Computed values

Compound & System & Theory & Remark & Core-level W 4f7/2 binding energy (from the Fermi level, calibrated to one measured line) [eV] & Core-level W 4f7/2 binding-energy shift (relative to the substrate's own line) [eV] \\
\hline
pristine W(110) & surface W atom (bonded to 10 W, and to Sn of the adsorbate; level with the adsorbate-free surface's top heavy atom; one of 2 alike) beside reacted SnCl4 (split into Sn (on W) and 4 × Cl (on W)), coverage 0.88 per nm² & PBEsol ΔSCF on r2SCAN+rVV10 geometries & its lab check passed, but had no case like this; other products may be lower & 31.05 & -0.34 \\